Simulation summary

Ti3MoAl8 (Amm2), neutral Ti vacancy (site 3 of 3), 36-atom cell, from the pure elements by DFT-LDA (remark: doubtful: it includes the strain energy of another functional's geometry) => ΔEf 1.79 eV
NbMo2 (P-3m1), neutral Nb-on-Mo antisite, 27-atom cell, Nb-rich by DFT (r2SCAN) => ΔEf -0.24 eV
TaNb3AsP3 (Pmm2), neutral Ta-on-Nb antisite (next to 2 As and 4 P), 32-atom cell, from the pure elements by r²SCAN+SOC (remark: doubtful: it includes the strain energy of another functional's geometry) => ΔEf 0.23 eV
CaF2-type PtAl2, neutral platinum vacancy, Al-rich limit, 48-atom supercell by rev-vdW-DF2 (remark: doubtful: it includes the strain energy of another functional's geometry) => ΔEf 0.71 eV
NiSi2 (Fm-3m), neutral Si vacancy, 24-atom cell, Si-rich by optB88-vdW (remark: doubtful: it includes the strain energy of another functional's geometry) => ΔEf 0.22 eV
trigonal Hf10CuSn7 (P-31m, #162), neutral hafnium vacancy (14-fold site), vs. pure elements, 36 atoms/cell by DFT (PBE) => ΔEf 2.00 eV
trigonal PtBi2 (P31m, #157), neutral bismuth vacancy (site 3 of 3), Pt-rich limit, 27-atom supercell by DFT (PBEsol) (remark: doubtful: it includes the strain energy of another functional's geometry) => ΔEf 1.27 eV
zinc-blende AlAs (F-43m), neutral Al-on-As antisite, 32-atom cell, Al-rich by MACE-MPA-0 (machine-learned potential) => ΔEf 1.54 eV
tetragonal ZnGeP2 (P-4m2, #115), neutral antisite zinc on the germanium sublattice, vs. pure elements, 32 atoms/cell by DFT (r2SCAN) => ΔEf 0.75 eV
cuprite (Cu2O), neutral oxygen interstitial, Cu-rich limit, 24-atom supercell by revPBE+D3(BJ) (remark: doubtful: it includes the strain energy of another functional's geometry) => ΔEf 0.37 eV
cubic NbCo2 (Fd-3m, #227), neutral cobalt vacancy, Co-rich limit, 24-atom supercell by DFT (PBEsol) => ΔEf 2.28 eV
monoclinic ordered Ge1.5Sn1.5N4 (C2, #5), neutral hydrogen interstitial defect, vs. pure elements, 28 atoms/cell by DFT (r2SCAN) (remark: doubtful: it includes the strain energy of another functional's geometry) => ΔEf 0.76 eV
tetragonal YSi2TaO8 (I-4, #82), neutral oxygen vacancy (site 1 of 2), vs. pure elements, 24 atoms/cell by DFT (r2SCAN) => ΔEf 6.07 eV
Be3ZnO4 (Amm2), neutral Be vacancy (site 2 of 2), 32-atom cell, from the pure elements by PET-OMat-S (machine-learned potential) => ΔEf 7.42 eV
orthorhombic TiN (Immm, #71), neutral nitrogen vacancy, +1% biaxial (110) strain, 32-atom supercell, N-rich conditions by DFT (PBEsol) => ΔEf 2.92 eV
Si3H, neutral silicon vacancy (site 3 of 3) in a sheet, H-rich limit, 32-atom supercell by SevenNet-0 (machine-learned potential) => ΔEf 2.19 eV